[r²SCAN] amorphous InGaZnO4 quenched at 270 K/ps, Ga atom (bonded to 5 O; 3.97 Å from the defect) at an O vacancy (charge 0; the missing O was bonded to 1 In, 1 Ga and 2 Zn; nearest metals Zn at 1.7 Å, Zn at 1.7 Å, Ga at 1.7 Å, In at 2.4 Å and In at 3.4 Å) (remark: not checked against measurements; a learned potential made the glass; includes a lasting rearrangement of the glass; with the core hole its sign may differ): initial-state Ga 1s binding energy relative to the average for gallium in the defect-free film = -0.20 eV, initial-state ΔBE(Ga 1s) vs. the same atom without the defect = -0.09 eV
[r²SCAN] amorphous Ga2O3, Ga atom (bonded to 5 O; 3.70 Å from the defect) at an O vacancy holding one H (charge +1; as H on metal; the missing O was bonded to 3 Ga; nearest metals Ga at 1.7 Å, Ga at 2.0 Å, Ga at 2.0 Å, Ga at 2.9 Å and Ga at 3.1 Å) (remark: not checked against measurements; a learned potential made the glass; without the cell's charged background, about 0.2 eV higher per unit of positive charge; with the core hole its sign may differ): initial-state Ga 1s binding energy relative to the average for gallium in the defect-free film = 0.14 eV, initial-state ΔBE(Ga 1s) vs. the same atom without the defect = 0.01 eV
[r²SCAN] amorphous InGaZnO_x (In/Ga/Zn molar ratio 2/1/1), Ga atom (bonded to 4 O; 3.22 Å from the defect) at an O vacancy holding one H (charge -1; as H on metal; the missing O was bonded to 2 In and 1 Ga; nearest metals Ga at 1.5 Å, In at 1.7 Å, In at 2.3 Å, Ga at 3.8 Å and In at 3.9 Å) (remark: not checked against measurements; a learned potential made the glass; metals trap two of the electrons, and in HSE06 such forms are almost never as stable as charge +1; without the cell's charged background, about 0.2 eV higher per unit of positive charge; with the core hole its sign may differ): initial-state Ga 1s binding energy relative to the average for gallium in the defect-free film = -0.23 eV, initial-state ΔBE(Ga 1s) vs. the same atom without the defect = -0.12 eV
[r²SCAN] amorphous InGaZnO_x (In/Ga/Zn molar ratio 2/2/1), Ga atom (bonded to 4 O; 3.18 Å from the defect) at interstitial H (charge -1; as a hydroxyl; nearest metals Ga at 2.7 Å, Zn at 2.7 Å, In at 2.9 Å, In at 2.9 Å and In at 3.1 Å) (remark: not checked against measurements; a learned potential made the glass; metals trap two of the electrons, and in HSE06 such forms are almost never as stable as charge +1; without the cell's charged background, about 0.2 eV higher per unit of positive charge; with the core hole its sign may differ): initial-state Ga 1s binding energy relative to the average for gallium in the defect-free film = -0.03 eV, initial-state ΔBE(Ga 1s) vs. the same atom without the defect = 0.12 eV
[r²SCAN] amorphous InGaZnO_x (In/Ga/Zn molar ratio 1/1/4), Ga atom (bonded to 4 O; 3.26 Å from the defect) at interstitial H (charge -1; as H on metal; nearest metals In at 1.8 Å, Ga at 2.4 Å, Zn at 2.6 Å, Zn at 2.7 Å and Ga at 3.3 Å) (remark: not checked against measurements; a learned potential made the glass; usually not the lowest form at this charge; without the cell's charged background, about 0.2 eV higher per unit of positive charge; with the core hole its sign may differ): initial-state Ga 1s binding energy relative to the average for gallium in the defect-free film = -0.27 eV, initial-state ΔBE(Ga 1s) vs. the same atom without the defect = 0.00 eV
[r²SCAN] amorphous InGaZnO_x (In/Ga/Zn molar ratio 1/3/2), Ga atom (bonded to 4 O; 3.75 Å from the defect) at interstitial H (charge -1; as H on metal; nearest metals Ga at 1.6 Å, Ga at 2.5 Å, Zn at 2.8 Å, Zn at 2.9 Å and Zn at 3.4 Å) (remark: not checked against measurements; a learned potential made the glass; usually not the lowest form at this charge; includes a lasting rearrangement of the glass; without the cell's charged background, about 0.2 eV higher per unit of positive charge; with the core hole its sign may differ): initial-state Ga 1s binding energy relative to the average for gallium in the defect-free film = -0.21 eV, initial-state ΔBE(Ga 1s) vs. the same atom without the defect = -0.06 eV